Calculated properties

DFT-PBEsol predicts that YSc₂InN₄ [#166] ([0001] axis strained uniaxially by -2.4%) has an average strain perpendicular to the loading direction of 0.532 %.
DFT (r2SCAN) gives indium(II) selenide (InSe) [#140] ([001] axis strained uniaxially by -2%) an average strain perpendicular to the loading direction of 0.567 %.